First-principles data

Task: estimate the ωB97X-D3(BJ) result for the TS for the homogeneous vapor-phase exchange of ligands that converts ReF6 and AlH(CH3)2 into ReHF5 and Al(CH3)2F (doublet path, step 2 of 2).
Answer: separation of the aluminum and fluorine atoms between which the reaction forms a bond 1.75 Å and Mayer bond order for the aluminum–fluorine bond established in the course of the reaction 0.75